Formula	Space group	System	Method	Remark	Result
monoclinic P21/c HfO$_{2}$ with 6.25% cation-site Al doping and 1.56% of O sites vacant for charge compensation	-	clamped to the polar phase's (001) plane at -2% biaxial strain, in its own lowest orientation, one quasi-random Hf30Al2O63 cell	r2SCAN+rVV10	-	average Born effective charge of Al 3.35 e; average Born effective charge of Hf 5.09 e; average Born effective charge of O -2.53 e
pristine W(110)	-	reaction Et2S → C4H9S* + H* (by C-H scission; Et2S = diethyl sulfide), 1.13 nm² cell	r2SCAN+rVV10	-	net Bader charge of the reacting W atom at the TS 0.26 e; net Bader charge of the reacting C atom at the TS -0.21 e; net Bader charge of the reacting H atom at the TS -0.16 e
RbHg2	Imma	r2SCAN structure, axes a < b < c	r2SCAN with spin–orbit coupling	-	(ρ₀λ)_a, constant mean free path 21.9 ×10⁻¹⁶ Ω m²; resistivity–mean free path product for transport along b, constant-λ approximation 20.3 ×10⁻¹⁶ Ω m²; resistivity–mean free path product for transport along c, constant-λ approximation 29.9 ×10⁻¹⁶ Ω m²; resistivity-mean free path product ρλ in the constant-λ approximation (from the orientationally averaged conductivity) 23.4 ×10⁻¹⁶ Ω m²
reaction Ni(dmap)2* → Ni(CH3N(CH3)CHCH(CH3)O)(dmap)* + H* on Ni/Si-terminated NiSi(111)	-	dmap: 1-dimethylamino-2-propoxide	optB88-vdW//rev-vdW-DF2	this method puts whole depositions too far uphill	reaction energy E$_{rxn}$, non-interacting separate adsorbates -1.74 eV
the reaction CH3NH* → CH3* + NH* on Al-terminated Al3Ti(110)	-	-	optB88-vdW//rev-vdW-DF2	not checked against measurements	reaction energy E$_{rxn}$, non-interacting separate adsorbates -0.50 eV
m-ZrO$_{2}$($\bar{1}$11) hydroxylated with 4.5 bridging OH nm⁻²	-	reaction C5H13O2Si* + H* → C3H8 + C2H6O2Si* at a full inhibitor layer of trimethoxy(propyl)silane (bound by Si(nPr)(OMe)3 + H* → SiC5H13O2* + CH4O; 2.3 per nm²), 1.33 nm² cell	optB88-vdW//r2SCAN+rVV10	r2SCAN+rVV10 missed its lab check on layers' densities and losses; other bonds change too	energy of reaction to the separated products 0.73 eV
amorphous Si2N2O	-	reaction Si-O + HF → Si-F + H-O of one molecule with one Si-O bond, at one 1.61 Å bond picked as typical, with the attacked Si bonded to 3 O and 1 N, and the leaving O to 2 Si at an angle of 122° to the bond	PBE0-D3(BJ) on r2SCAN+rVV10 geometries	a learned potential made the glass; the highest of 2 saddles; the attacked bond doesn't fully break	calculated zone-center band gap of the transition-state supercell 6.01 eV
amorphous SiO2 with 4.1 OH per nm²	-	reaction O-H* + Mo(NtBu)2(NMe2)2 → O-Mo(NtBu)2(NMe2)* + HNMe2 (Mo(NtBu)2(NMe2)2 = bis(tert-butylimido)bis(dimethylamido)molybdenum), 1.45 nm² cell	r2SCAN+rVV10	not checked against measurements; one patch of a glass that a learned potential made; the slab has a lower form	energy of the adsorbed products relative to the separated reactants -2.24 eV; overall reaction energy, separated reactants to separated products -1.48 eV; ΔE$_{des}$ (gaseous product) 0.76 eV
Ge(100)-(2×1), with one OH and one H on each dimer, and every OH on the same side of the row	-	band of the Mo-O stretch of O bonded to Ge and Mo (mixed with the Ge-O stretch of O bonded to Ge and Mo; one mode per cell) at the reacting site after the step O-H* + MoO2Cl2 → O-MoO2Cl* + HCl, 1.3 nm² cell	r2SCAN+rVV10	not checked against measurements; this method's intensities are noisy on Si and Ge, and weak ones by twofold or more; the product may have lower forms	out-of-plane IR intensity per cell 74 km/mol
adsorbate-free α-Al$_{2}$O$_{3}$(0001)	-	ordered monolayer of the alcohol C18H38O (R-OH → RO* + H*, R = octadecyl, H* on a surface anion), 3.41 molecules per nm², 2 per cell	optB88-vdW on rev-vdW-DF2 geometries	this kind of calculation missed its lab check; such changes were mostly too negative	coating-induced vacuum level shift without band bending 0.26 eV
tantalum-doped R3m InGaZnO$_{4}$ with a dopant concentration of 1.4×10²¹ cm⁻³ (11.1% of the gallium sites)	-	crystal with Ga and Zn in separate layers, periodic array of neutral dopants, at the undoped r2SCAN lattice, no spin-orbit coupling	LAK on r2SCAN geometries	the same calculation in HSE06 missed its lab check	conductivity effective mass along c (pristine host, rigid-band model, same electron density) 0.957 m0; m$_{opt}$,⊥c (undoped host, RBA, matched electron concentration) 0.535 m0
β-Si$_{3}$N$_{4}$ (0001) with surface densities of 6.0 nm⁻² for NH$_{2}$ and 6.0 nm⁻² for NH	-	N atom (in F5H5HfN3W; bonded to W and Hf; accepting an H bond from N) of the adsorbed product of the step Hf-N-H* + WF6 → Hf-N-WF5* + HF (earlier: HfCl4 binds at N-H and loses Cl as HCl, then NH3 replaces the grafted group's Cl with NH2, releasing HCl (three times)), coverage 0.67 per nm²	r2SCAN ΔSCF on r2SCAN+rVV10 geometries	not checked against measurements; the product may have lower forms	N 1s chemical shift referenced to the nitrogen atom bonded to 3 H in the free NH$_{3}$ molecule -5.06 eV; ΔBE_initial(N 1s) vs. N bonded to 3 H in NH$_{3}$(g) -1.50 eV; final-state relaxation contribution to the N 1s chemical shift from nitrogen bonded to 3 hydrogen atoms in the free NH$_{3}$ molecule -3.56 eV
WCl$_{5}$ + AlH$_{3}$ → WHCl$_{4}$ + AlH$_{2}$Cl (gas-phase ligand exchange)	-	-	ωB97X-D3(BJ)	-	d(W–H) of the new bond in the first product 1.68 angstrom; MBO(W–H) for the new bond in the first product 0.93; partial atomic charge (Hirshfeld) on W in product 1 0.49 e; Al–Cl internuclear separation for the new bond in the second-listed product 2.10 angstrom; Mayer bond order (MBO) of the newly formed Al–Cl bond in the second product 1.18; Hirshfeld charge on Al in the second product 0.52 e
pristine Ru(0001)	-	reaction [C4H9S]* + Hf(NEtMe)4 → NEtMe* + [C4H9S]Hf(NEtMe)3 (Hf(NEtMe)4 = tetrakis(ethylmethylamido)hafnium) at a full inhibitor layer of butanethiol (bound by BuSH → C4H9S* + ½ H2; 5.7 per nm²), less one molecule per cell,, 1.57 nm² cell	r2SCAN+rVV10	not checked against measurements; from a constrained structure, not a true saddle	ΔE‡ relative to the separated reactants 5.14 eV; reaction barrier from the adsorbed state 5.88 eV
In-Ga-Zn oxide (amorphous, 3:1:1 metal atomic ratio)	-	O atom (bonded to 3 In and 1 Zn; 3.47 Å from the defect) at interstitial H (charge -1; as a hydroxyl; nearest metals In at 2.7 Å, In at 2.8 Å, In at 2.9 Å, In at 3.0 Å and Zn at 3.1 Å)	r²SCAN	not checked against measurements; a learned potential made the glass; metals trap two of the electrons, and in HSE06 such forms are almost never as stable as charge +1; includes a lasting rearrangement of the glass; without the cell's charged background, about 0.2 eV higher per unit of positive charge; with the core hole its sign may differ	initial-state chemical shift of the O 1s binding energy from its mean in the defect-free film -0.01 eV; defect-induced initial-state shift in the O 1s binding energy of the same atom -0.38 eV
isolated neutral Li–Lu atom pair	-	lowest electronic state found, relative to the separate atoms	scalar-relativistic PBE0	not checked against measurements	pair potential V(r) at r = 1.5 Å 4.778 eV; pair potential V(r) at r = 1.6 Å 3.406 eV; pair potential V(r) at r = 1.8 Å 1.706 eV; pair potential V(r) at r = 2 Å 0.731 eV; pair potential V(r) at r = 2.2 Å 0.170 eV; pair potential V(r) at r = 2.4 Å -0.107 eV
freestanding (011)-oriented antipolar Pbca HfO$_{2}$ thin film with a thickness of 5 cation layers	-	indexed on a 10.0 × 5.2 × 5.0 Å cell, bare	r2SCAN+rVV10	not checked against measurements; it may have no barrier to the lower form; only metastable	average cation Bader charge in cation layer 1 from the surface (averaged over both surfaces) 2.58 e; average cation Bader charge in cation layer 2 from the surface (averaged over both surfaces) 2.64 e; average cation Bader charge in cation layer 3 from the surface (averaged over both surfaces) 2.66 e
Ta$_{3}$AlC$_{2}$	P6$_{3}$/mmc, no. 194	-	r2SCAN + Boltzmann transport	this method missed its lab check	phonon-limited electrical resistivity along a at 373 K 31.9 micro-ohm cm; phonon-limited electrical resistivity along c at 373 K 46.3 micro-ohm cm; average electrical resistivity over crystal directions at 373 K, phonon scattering only 35.6 micro-ohm cm
Si dangling bond (backed by three N) with P in place of the Si near the interface of Si3N4 on the polar faces of GaN	-	1.0 Å into the amorphous Si3N4 from interface 2, the N face, (000-1), of GaN against Si3N4	r²SCAN	one site in one model; a metastable level in HSE06; the glass itself may hold the carrier; a nearby site is lower; a lower state of another sort isn't counted; the same calculation in HSE06 missed its lab check	thermodynamic charge transition level ε(+2/+1) referenced to the GaN valence band maximum 0.77 eV
low-density amorphous structure of InGaZnO$_{4}$ at 4.75 grams per cubic centimetre	-	O atom (bonded to 2 In and 1 Ga; 2.83 Å from the defect) at an O vacancy holding one H (charge +1; as H on metal; the missing O was bonded to 3 In; nearest metals In at 1.9 Å, In at 2.1 Å, In at 2.1 Å, Zn at 3.2 Å and Zn at 3.4 Å)	r²SCAN	not checked against measurements; a learned potential made the glass; without the cell's charged background, about 0.2 eV higher per unit of positive charge; with the core hole its sign may differ	initial-state chemical shift of the O 1s binding energy from its mean in the defect-free film -0.16 eV; defect-induced initial-state shift in the O 1s binding energy of the same atom 0.49 eV
180° ferroelectric domain wall lying in the (11$\bar{2}$0) plane of wurtzite ZnO	-	the armchair inversion boundary, at +3% biaxial strain across the polar axis	GGA-PBEsol	not checked against measurements	domain wall formation energy (DWE) 148.2 mJ/m²; domain-wall motion barrier per unit wall area 83.6 mJ/m²; polarization change across the domain wall 145.6 μC cm⁻²
isolated neutral O–Se atom pair	-	lowest electronic state found, relative to the separate atoms	scalar-relativistic LDA	not checked against measurements	pair potential V(r) at r = 0.45 Å 758.3 eV; pair potential V(r) at r = 0.5 Å 555.6 eV; pair potential V(r) at r = 0.6 Å 317.2 eV; pair potential V(r) at r = 0.7 Å 190.1 eV; pair potential V(r) at r = 0.8 Å 111.2 eV; pair potential V(r) at r = 0.9 Å 61.90 eV
surface-bound PH$_{3}$ on silicon-terminated CoSi$_{2}$(111)	-	-	optB88-vdW//rev-vdW-DF2	the same calculation in rev-vdW-DF2 missed its lab check on binding energies	Gibbs free energy change on adsorption (harmonic) at 200 °C and 10 Pa 0.10 eV; Gibbs free energy change on adsorption (harmonic) at 300 °C and 10 Pa 0.35 eV; Gibbs free energy change on adsorption (harmonic) at 400 °C and 10 Pa 0.59 eV
tetragonal rutile SnO$_{2}$	-	vacancy on the Sn sublattice, charge -4, no free-carrier scattering, 1e20 defects/cm³, averaged over directions	PBEsol (partly with r2SCAN force constants) + T-matrix and Boltzmann transport	the same calculation in r2SCAN missed its lab check on dopants that give free carriers; the defect's scattering is probably a little low; the change in the bonds probably reaches beyond the atoms calculated; a lower structure may have been missed; this charge state may not be the stable one	phonon thermal conductivity k$_{ph}$ at room temperature for a Casimir length of 20 nm 7.37 W m⁻¹ K⁻¹; phonon thermal conductivity k$_{ph}$ at room temperature for a Casimir length of 100 nm 11.1 W m⁻¹ K⁻¹; phonon thermal conductivity k$_{ph}$ at room temperature for a Casimir length of 1000 nm 15.5 W m⁻¹ K⁻¹
reaction 1/4 CoSi(s) + SiHCl3(g) → 1/4 CoSi2(s) + 3/4 SiCl4(g) + 1/2 H2(g)	-	-	optB88-vdW//rev-vdW-DF2	not checked against measurements	electronic energy of reaction -0.03 eV; reaction free energy at 200 °C with each gas at 1 bar -0.10 eV; reaction free energy at 300 °C with each gas at 1 bar -0.11 eV; reaction free energy at 400 °C with each gas at 1 bar -0.12 eV
rutile (001) TiO$_{2}$/GeO$_{2}$ SL	-	1 and 1 cation planes in turn, stress-free, space group Cmmm	r2SCAN+rVV10	not checked against measurements	average bond length at the Ti sites 1.944 angstrom; min. Ti bond length 1.929 angstrom; effective coordination number of Ti 6; largest Ti displacement magnitude u$_{max}$ from ideal positions 0.00 angstrom; average bond length at the Ge sites 1.899 angstrom; min. Ge bond length 1.894 angstrom
C	Fd$\bar{3}$m, no. 227	vacancy, in its lowest form at each charge	HSE	the spin is unsure	ΔE^f (q = 0, hydrostatic, ΔV/V$_{0}$ = -1.5%) 29 meV; ΔE^f (q = 0, hydrostatic, ΔV/V$_{0}$ = +1.5%) -41 meV; E$_{f}$(ε) − E$_{f}$(0) for charge state q = 0, biaxial strain ε = -2% in the (001) plane, most favorable orientation -126 meV; E$_{f}$(ε) − E$_{f}$(0) for charge state q = 0, biaxial strain ε = +2% in the (001) plane, most favorable orientation -278 meV; strain-induced shift in formation energy for the lowest-energy defect orientation, uniaxial stress along [110], -1% strain, q = 0 -15 meV; strain-induced shift in formation energy for the lowest-energy defect orientation, uniaxial stress along [110], +1% strain, q = 0 -63 meV
N ingress at the Al-terminated (100) face of RuAl	-	1.4 N atoms/nm², from its most stable site on the surface to that up to 2.15 Å deep	RPBE + harmonic transition-state theory on rescaled rev-vdW-DF2 geometries and vibrations	not checked against measurements	decimal logarithm of the rate constant k in reciprocal seconds at 200 °C -16.9; decimal logarithm of the rate constant k in reciprocal seconds at 300 °C -11.7; decimal logarithm of the rate constant k in reciprocal seconds at 400 °C -8.1
amorphous In-Ga-Zn oxide (In:Ga:Zn = 1:1:2)	-	O atom (neighbours Ga at 1.87 Å (which has 4 O), Zn at 1.92 Å (3 O), Zn at 2.03 Å (4 O), In at 2.52 Å (6 O); 3.32 Å from the defect) at an O vacancy (charge +1; the missing O was bonded to 2 In and 2 Zn; nearest metals Zn at 1.7 Å, In at 2.3 Å, In at 2.8 Å, Zn at 3.1 Å and Ga at 3.1 Å)	r²SCAN	not checked against measurements; a learned potential made the glass; it may ionize in a larger cell; this form is never the stable one in HSE06	¹⁷O isotropic hfcc -95.0 MHz; principal ¹⁷O hyperfine coupling constant of smallest magnitude -81.0 MHz; principal ¹⁷O HFCC (middle in magnitude) -81.0 MHz; ¹⁷O hyperfine coupling A$_{zz}$ (largest-magnitude principal value) -122 MHz
In-Ga-Zn oxide (amorphous, 10:1:1 metal atomic ratio)	-	In atom (bonded to 6 O; 2.88 Å from the defect) at interstitial H (charge +1; as a hydroxyl; nearest metals In at 2.7 Å, In at 2.7 Å, In at 2.8 Å, In at 2.8 Å and In at 2.9 Å)	r²SCAN	not checked against measurements; a learned potential made the glass; without the cell's charged background, about 0.2 eV higher per unit of positive charge; with the core hole its sign may differ	initial-state chemical shift of the In 1s binding energy from its mean in the defect-free film 0.12 eV; defect-induced initial-state shift in the In 1s binding energy of the same atom 0.30 eV
c-In$_{2}$O$_{3}$	-	Al substitutional on In, charge +1, spin 1/2, on the In site with 6 O at a mean 2.19 Å, about C2 symmetry, nucleus: In with 6 O at 2.16 to 2.33 Å, 2.33 Å from the atom with the most spin, mean of 2 alike	PBEsol on HSE06 geometries	-	C$_{Q}$(¹¹⁵In) 170 MHz; Voronoi atomic spin population ρ -0.003 electrons
breaking of the Al-O bond by H$_{3}$PO$_{4}$(aq) in aluminum silicate modeled as the cluster Al(OH)$_{2}$(H$_{2}$O)-OSi(OH)$_{3}$	-	3 further explicit waters, etchant at 1 mol/L, a path on which the metal first binds the new group	LC-ωPBE-D3(BJ)/SMD//B3LYP-D4	this method missed its lab check; includes the metal's uptake of water; the metal may hold too few waters; forms with a further bridge, which can be much lower, were left out	Gibbs free energy of the third intermediate (bond intact, new non-water ligand on the metal) relative to the separated reactants at 25 °C -16.1 kJ mol⁻¹; Gibbs free energy of the fourth transition state (Al-O bond cleavage) relative to the separated reactants at 25 °C -6.3 kJ mol⁻¹; free energy of the product complex with respect to the isolated reactants at 25 °C -27.0 kJ mol⁻¹